Computed values

We ran r2SCAN+rVV10 on initially bare Cu(111), after adsorbing 1.5 I per nm² (0.66 nm² cell) (remark: this method missed its lab check on level shifts) and found that its φ is 4.76 eV and its ΔΦ relative to the unmodified surface is -0.18 eV. When an adlayer of 1,5-cyclooctadiene on the Ir(111) surface (1.61 nm² cell, cod: 1,5-cyclooctadiene) is calculated with rev-vdW-DF2, the Φ at 0.6 adsorbates per nm² is 4.81 eV, the average Bader charge per adsorbate at a coverage of 0.6 nm⁻² is -0.04 e, the Φ at 1.2 adsorbates per nm² is 4.35 eV, the average Bader charge per adsorbate at a coverage of 1.2 nm⁻² is -0.18 e, the Φ at 1.9 adsorbates per nm² is 4.05 eV and the average Bader charge per adsorbate at a coverage of 1.9 nm⁻² is -0.26 e. When bare TiN(100) (0.71 nm² cell) is calculated with r2SCAN+rVV10, the φ is 2.80 eV. When an unsupported (110) film with a thickness of 0.67 nm, made of molybdenum (Im-3m, no. 229) (3 atomic layers) is calculated with RPBE on rescaled r2SCAN geometries (remark: this method missed its lab check on elements' work functions), the electron work function is 4.54 eV. When an adlayer of acac on Ru(0001) (1.02 nm² cell, acac: acetylacetonate) is calculated with rev-vdW-DF2, the Φ at 3.9 adsorbates per nm² is 2.83 eV, the average Bader charge per adsorbate at a coverage of 3.9 nm⁻² is -0.73 e, the Φ at 4.9 adsorbates per nm² is 4.27 eV and the average Bader charge per adsorbate at a coverage of 4.9 nm⁻² is -0.55 e.